DFT results

Ba2 Cu1 Fe1 O3 S1 [P4/nmm, No. 129], -3.6% biaxial (100) strain at constant perpendicular cell length
functional: mBEEF
N(E) within ~0.4 eV of EF: 0.140 states/eV per atom
spin polarization P close to the Fermi level: -44.73 %
maximum local spin moment: 3.984 μ_B

L12 ScGa3
functional: DFT-LDA
N(E) within ~0.4 eV of EF: 0.366 states/eV per atom

C3 Mo1 Ta1 Ti1 [C2/m, No. 12]
functional: HSE
N(E) within ~0.4 eV of EF: 0.291 states/eV per atom

Hf1 In5 N6 [C2/m, No. 12]
functional: GGA-PBEsol
N(E) within ~0.4 eV of EF: 0.196 states/eV per atom